First-principles data

Formula, Space group, Case, Theory, Remark, Result
CdS, "P63mc, no. 186", "prism-plane stacking fault with (11-20) fault plane, 1/2[1-101] shift, periodic faults 29 Å apart", DFT (r2SCAN), not checked against measurements; a shift away from the gap comes only from the repetition, calculated BGN 0.041 eV; VBM shift relative to the perfect crystal 0.063 eV; conduction band offset relative to the perfect crystal (positive upward) 0.023 eV
AlN, "P63mc, no. 186", "(0001) I3 (T2) stacking fault, with a periodicity of 50 Å", HSE06 on r2SCAN geometries, -, calculated BGN 0.239 eV; VBM shift relative to the perfect crystal 0.045 eV; conduction band offset relative to the perfect crystal (positive upward) -0.194 eV; calculated band gap of the unfaulted crystal 5.596 eV
SiC, "P63mc, no. 186", "single Shockley stacking fault (1SSF) (1,3) on the (0001) plane, 4H, Zhdanov sequence towards the Si face, periodic images of the fault 50 Å apart", HSE06 on r2SCAN geometries, -, calculated BGN 0.189 eV; VBM shift relative to the perfect crystal 0.014 eV; conduction band offset relative to the perfect crystal (positive upward) -0.175 eV; calculated band gap of the unfaulted crystal 3.139 eV